According to optB86b-vdW, a neutral native Sn interstitial in Mg9InSn2 (P4/mmm) (24-atom cell) (remark: doubtful) has an average DOS within approximately ±0.4 eV of the Fermi level of 0.374 states/eV per atom.

According to DFT (LDA), Ni replacing Co in Mg4Co (C2/c) (1 in 6) has an average DOS within approximately ±0.4 eV of the Fermi level of 0.598 states/eV per atom, a spin polarization near the Fermi level of -27.97 %, a total magnetization of the cell of 3.817 μ_B and a maximum site-projected spin moment of 0.926 μ_B.

According to BLYP, a neutral Al vacancy (next to 10 Al and 1 Co) in MnCoAl12 (Amm2) (28-atom cell) has an average DOS within approximately ±0.4 eV of the Fermi level of 0.314 states/eV per atom.

According to HSE06+D3(BJ), VMo2NbS8 (Cm) has an average DOS within approximately ±0.4 eV of the Fermi level of 0.340 states/eV per atom.

At the r2SCAN+SOC level, Hf2ZrW3C6 (C2/m) shows an average DOS within approximately ±0.4 eV of the Fermi level of 0.271 states/eV per atom.

According to DFT-r2SCAN, Sr2IrRh4Sb3 (P-4m2) has an average DOS within approximately ±0.4 eV of the Fermi level of 0.670 states/eV per atom.

According to optB86b-vdW, Mo substituting for Ta in TaCr2 (Fd-3m) (12.5% Mo) has an average DOS within approximately ±0.4 eV of the Fermi level of 1.137 states/eV per atom.

According to DFT (LDA), TaCoGe (Pnma) has an average DOS within approximately ±0.4 eV of the Fermi level of 0.551 states/eV per atom.

According to r2SCAN+rVV10, Au replacing Ni (site 2 of 5) in TiNi12Sb3 (P4/mmm) (8.33% Au) has an average DOS within approximately ±0.4 eV of the Fermi level of 0.720 states/eV per atom.

At the DFT-r2SCAN level, lautite (CuAsS) (Pnma) shows an average DOS within approximately ±0.4 eV of the Fermi level of 0.075 states/eV per atom.

At the vdW-DF-cx level, Pd3Au4Cu (C2/m) (remark: doubtful: the average over energy may be far from the value at the Fermi level itself, and can even change the other way) shows an average DOS within approximately ±0.4 eV of the Fermi level of 0.533 states/eV per atom.

According to DFT-HSE06, hexagonal FeGe (P6/mmm) has an average DOS within approximately ±0.4 eV of the Fermi level of 0.308 states/eV per atom, a spin polarization near the Fermi level of 4.40 % and a maximum site-projected spin moment of 2.540 μ_B. In the lab, FeGe (P6/mmm) shows an ordered moment of 1.67 μB (hexagonal, for Fe, 4.2 K).

According to r2SCAN+D3(BJ), Mg replacing Ta in 2H-tantalum disulfide (1 in 8) (remark: doubtful: the cells may differ in a second way, such as a distortion that only some of them made, so their differences needn't come from the stated change) has an average DOS within approximately ±0.4 eV of the Fermi level of 0.504 states/eV per atom.

According to r2SCAN+rVV10, PdAu2Cu4Sn5 (P3m1) has an average DOS within approximately ±0.4 eV of the Fermi level of 0.393 states/eV per atom.

According to SCAN+rVV10, BaCaCuBiO5 (P4mm) (remark: doubtful) has an average DOS within approximately ±0.4 eV of the Fermi level of 0.199 states/eV per atom.

According to DFT-r2SCAN, Sn replacing Al in Ru2CoCu4Al (R3m) (1 in 4) has an average DOS within approximately ±0.4 eV of the Fermi level of 0.533 states/eV per atom, a spin polarization near the Fermi level of -7.25 %, a total magnetization of the cell of 13.87 μ_B and a maximum site-projected spin moment of 2.140 μ_B.

At the DFT-r2SCAN level, Sr2Rh4CuSb3 (C222) shows an average DOS within approximately ±0.4 eV of the Fermi level of 0.611 states/eV per atom.

At the DFT-PBEsol level, Sb replacing Si (site 2 of 4) in TiNi3Si8 (C2/m) (1 in 24) shows an average DOS within approximately ±0.4 eV of the Fermi level of 0.422 states/eV per atom.

At the DFT-HSE06 level, Nb8RuAl3C4 (Imm2) shows an average DOS within approximately ±0.4 eV of the Fermi level of 0.294 states/eV per atom.

According to DFT-r2SCAN, Ni replacing In in Ti3InS6 (R-3) (1 in 4) has an average DOS within approximately ±0.4 eV of the Fermi level of 0.540 states/eV per atom.

According to OFR2, a neutral Sr vacancy in Sr2Pt4Zn3In (P-4m2) (30-atom cell) has an average DOS within approximately ±0.4 eV of the Fermi level of 0.325 states/eV per atom.

At the DFT-r2SCAN level, Mn substituting for Nb in Nb (Im-3m) (1 in 54) shows an average DOS within approximately ±0.4 eV of the Fermi level of 1.317 states/eV per atom.

At the DFT-r2SCAN level, ordered Hf0.5Ti0.5Ir2Zn (P4/mmm) (remark: doubtful) shows an average DOS within approximately ±0.4 eV of the Fermi level of 0.180 states/eV per atom.

At the optB86b-vdW level, Se replacing P (next to 3 Pd) in La2PtPdP2 (P-6m2) (1 in 8) shows an average DOS within approximately ±0.4 eV of the Fermi level of 0.491 states/eV per atom.

At the DFT-PBEsol level, In replacing Ag in ordered Sr0.75Ca0.25Ag (P4/mmm) (1 in 16) shows an average DOS within approximately ±0.4 eV of the Fermi level of 0.674 states/eV per atom.

At the vdW-DF-cx level, a neutral Ta-on-Ti antisite (site 2 of 2) in Ti2Nb3Ta2C7 (Cm) (42-atom cell) shows an average DOS within approximately ±0.4 eV of the Fermi level of 0.336 states/eV per atom.

At the r2SCAN+D3(BJ)+SOC level, orthorhombic copper germanium selenide (Imm2) (remark: doubtful: the average over energy may be far from the value at the Fermi level itself, and can even change the other way) shows an average DOS within approximately ±0.4 eV of the Fermi level of 0.171 states/eV per atom.

According to OFR2, MgScTi4Ni6 (I4/mmm) has an average DOS within approximately ±0.4 eV of the Fermi level of 0.969 states/eV per atom.

According to r2SCAN+rVV10, HfNi6Si4 (P-6m2) (remark: doubtful: the average over energy may be far from the value at the Fermi level itself, and can even change the other way) has an average DOS within approximately ±0.4 eV of the Fermi level of 0.451 states/eV per atom.

According to DFT-PBEsol, Cd replacing Ag in SrLa2Ag2Al7 (C2/m) (1 in 6) has an average DOS within approximately ±0.4 eV of the Fermi level of 0.424 states/eV per atom.

At the BEEF-vdW level, S substituting for N in Ni3N (P6322) (25% S) shows an average DOS within approximately ±0.4 eV of the Fermi level of 0.638 states/eV per atom.

At the DFT-r2SCAN level, a neutral Cu vacancy in MnAu5Cu2 (Pbam) (32-atom cell) shows an average DOS within approximately ±0.4 eV of the Fermi level of 0.300 states/eV per atom, a spin polarization near the Fermi level of -11.74 %, a total magnetization of the cell of 17.93 μ_B and a maximum site-projected spin moment of 4.322 μ_B.